Calculated properties

Formula & Symmetry & System & Functional & Result \\
\hline
Na2RuBr6 & R-3 & - & rVV10 & volume 27.5 Å³/atom \\
In4P2AsSb & P-42m & - & r2SCAN & computed band gap 0.17 eV \\
CsKS & P4_2/mmc & at the lattice parameters of CsRbS & r2SCAN & lowest optical phonon at the zone centre (negative if imaginary) 40.41 cm⁻¹ \\
Ti2Ge & I4/mmm & - & BEEF-vdW & volume 16.1 Å³/atom \\
Er2Ni2Al & Immm & - & HISS & density of states within about 0.2 eV of the Fermi level 0.428 states/eV per atom; spin polarisation near the Fermi level -1.46 %; largest spin moment on one atom 3.024 μB \\
InAl2NAs2 & P3m1 & - & PBEsol & lowest optical phonon at the zone centre (negative if imaginary) 40.45 cm⁻¹ \\
InAl3As2Sb2 & R3m & - & AM05 & mean electron mass 0.05 m_e \\
CuAl2-type FeGe2 & - & uniaxial [001] strain of -2.4% & LDA & net moment 0.36 μB/atom \\
TaVTi4Ga2 & I4/mmm & +2% biaxial strain in the (001) plane & r2SCAN & density of states within about 0.2 eV of the Fermi level 0.903 states/eV per atom; spin polarisation near the Fermi level -27.74 %; largest spin moment on one atom 2.155 μB; energy relative to the unstrained cell 3.515 meV/atom; mean in-plane stress, positive in tension 1.892 GPa \\
Ba4AuZn & P4/mmm & - & LDA & density of states within about 0.2 eV of the Fermi level 1.146 states/eV per atom \\
Y2HfTi3Ir4 & C222 & uniaxial [100] strain of -0.8% & r2SCAN & lowest optical phonon at the zone centre (negative if imaginary) 70.64 cm⁻¹ \\
K2Ba2BiSb & P-4m2 & under biaxial strain of -0.75% in the (100) plane & HSE06 & computed smallest direct gap 1.476 eV \\